Calculated properties

At the G0W0@ωB97X-D3(BJ)//ωB97X-D3(BJ) level, gaseous GeCl(NH2)2 (name: diamidochlorogermanium) (remark: not checked against measurements) shows a binding energy of the occupied level numbered 1 from the HOMO, degenerate sets counted once of 8.5 eV, a binding energy of the occupied level numbered 2 from the HOMO, degenerate sets counted once of 10.3 eV, a binding energy of the occupied level numbered 3 from the HOMO, degenerate sets counted once of 10.5 eV, a binding energy of the occupied level numbered 4 from the HOMO, degenerate sets counted once of 11.2 eV, a binding energy of the occupied level numbered 5 from the HOMO, degenerate sets counted once of 11.5 eV and a binding energy of the occupied level numbered 6 from the HOMO, degenerate sets counted once of 11.8 eV.

At the PBEsol ΔSCF on r²SCAN geometries level, a Hf atom (bonded to 5 O at 1.95 to 2.43 Å; 4.1 Å from the defect's centre; 2.7 Å into the monoclinic HfO2(001) from the electrode's outer plane) at a Ti vacancy (in the electrode's outer plane) in a stack of monoclinic HfO2(001) between Ti3AlC(001) electrodes (remark: atoms' shifts narrowly missed their lab check; one small model of the interface; atoms move off their sites; the stack's own moments are left out; without the defect, a final state screened by an electron from the metal, up to 1 eV under the poorly screened one; a final state screened by an electron from the metal, up to 1 eV under the poorly screened one; the frozen core made Hf's shifts 21% too large in test molecules) shows an EB(Hf 4f, with defect) − EB(Hf 4f, same atom without defect) of 0.00 eV, an initial-state Hf 4f binding energy shift relative to the same atom in the defect-free structure of -0.24 eV and a final-state contribution to the Hf 4f core-level shift relative to the same atom without the defect of 0.24 eV.

According to collision theory for hard spheres 5 Å across, the gas-phase insertion Mo((CH3)3CN)2Cl2 + SiCl2 → Mo((CH3)3CN)2(SiCl3)Cl (remark: not checked against measurements; no saddle was found, and the real rate may be far lower; may be far slower at low pressure) has a log10 rate constant (upper bound, cm3 molecule-1 s-1, 100 °C, high-P limit) of -9.6, a log10 rate constant (upper bound, cm3 molecule-1 s-1, 200 °C, high-P limit) of -9.5, a log10 rate constant (upper bound, cm3 molecule-1 s-1, 300 °C, high-P limit) of -9.5 and a log10 rate constant (upper bound, cm3 molecule-1 s-1, 400 °C, high-P limit) of -9.5.

At the (RPA+rSE)@PBEsol//r²SCAN+rVV10 level, the reaction 1/2 Cl2(g) → Cl(surface) on initially clean GaN(10-10) after adsorption of 4.1 Cl atoms per nm² (surface area of 0.99 nm² per cell) (remark: not checked against measurements) shows an avg. reaction energy, zero to current coverage of -1.51 eV.